DFT results

r2SCAN+rVV10 run on clean (0001) surface of ruthenium, surface Ru atom (bonded to H and 9 Ru; level with the adsorbate-free surface's top heavy atom; one of 2 alike) beside reacted SiHMe3 (split into C3H9Si (on Ru) and H (on Ru)), coverage 0.99 per nm² (remark: other products may be lower) finished: internuclear distance of the ruthenium-hydrogen bond = 1.90 Å, shortest Ru–Ru bond = 2.58 Å, maximum Ru–Ru bond length = 2.72 Å
r2SCAN ΔSCF on r2SCAN+rVV10 geometries run on NH2/NH-terminated β-Si3N4(0001) with 6.0 NH2 nm⁻² and 6.0 NH nm⁻², surface N atom (bonded to 2 H, and to F of the adsorbate; donating an H bond to F, donating an H bond to N; 1.6 Å above the adsorbate-free surface's top heavy atom) beside reacted F2 (split into FH2N (with NH2 from the slab, with no bond to the surface) and F (on Si)), coverage 0.67 per nm² (remark: its lab check passed, but had no case like this; other products may be lower) finished: initial-state component of the N 1s binding energy shift with respect to the substrate line = 3.25 eV
r2SCAN meta-GGA run on wurtzite zinc oxide (space group P6_3mc), Zn monovacancy (VZn), charge -2 (remark: such values missed their lab check, which had only other elements) finished: initial-state Zn 2p core-level shift (CLS) in binding energy vs. pristine bulk, mean over 2 atoms 3.1 Å from the defect centre = -0.96 eV, initial-state Zn 2p core-level shift (CLS) in binding energy vs. pristine bulk, mean over 10 atoms 3.2 Å from the defect centre = -0.97 eV
DFT-LDA run on N-substituted o-ZrO2 (Pca2₁, polar) with N on 3.12% of anion sites and compensating vacancies on 1.56% of O sites, (001) film at -2% biaxial strain, Zr32O61N2 cell, single domain, axis 1 the long one and 3 along the polarization as counted from fluorite (remark: not checked against measurements) finished: elastic tensor component C44 = 82 GPa, elastic tensor component C55 = 95 GPa, elastic tensor component C66 = 134 GPa